Calculated properties

1. ScTiN2 (P4/mmm): vdW-DF-cx (remark: doubtful: it includes the strain energy of another functional's geometry) enthalpy of mixing ΔH_mix from the Fm-3m end members ScN and TiN 24.28 meV atom⁻¹
2. ScTi3N4 (Pm-3m): GGA-PBEsol (remark: doubtful: it includes the strain energy of another functional's geometry) enthalpy of mixing ΔH_mix from the Fm-3m end members ScN and TiN 20.90 meV atom⁻¹